First-principles data

CdFeIr2 intermetallic [Fm-3m]
functional: PET-OMat-S (machine-learned potential)
atomic volume: 15.3 Å^3/atom

TaIr8 intermetallic [I4/mmm]
functional: MACE-MPA-0 (machine-learned potential)
atomic volume: 14.8 Å^3/atom

calcium gold arsenide (Ca2Au3As4) [P4mm]
functional: mBEEF
atomic volume: 21.2 Å^3/atom

gold indium antimonide (Au4InSb3) [Cmmm]
functional: DFT-r2SCAN
atomic volume: 23.0 Å^3/atom